DFT results

hydrogen interstitial close to the amorphous HfO2/amorphous InGaZnO4 interface, 5.4 Å into the amorphous InGaZnO4 from interface 2, bonded to 1 O at charge +1, bonded to 1 O at charge -1
functional: DFT-HSE06
remark: one site in one model; shallow levels aren't counted; its depth differs with its charge
q for E_VBM ≤ EF ≤ E_CBM in a-InGaZnO4: 1 e

O vacancy in the vicinity of the a-InGaZnO4/a-SiO2 interface (model no. 2), 2.3 Å into the amorphous InGaZnO4 from interface 1, at a site bonded to 1 Ga + 1 In + 1 Zn
functional: DFT-r2SCAN
remark: one site in one model; shallow levels aren't counted; the defect moves or rebonds away from this site; a lower structure may be missing
q for E_VBM ≤ EF ≤ E_CBM in a-InGaZnO4: 2 e

interstitial H near the interface of amorphous Al2O3 on amorphous InGaZnO4, 2.1 Å into the amorphous InGaZnO4 from interface 1, bonded to 1 O at charge +1, bonded to 1 Zn at charge -1
functional: DFT-r2SCAN
remark: one site in one model; shallow levels aren't counted
q for E_VBM ≤ EF ≤ E_CBM in a-InGaZnO4: 1 e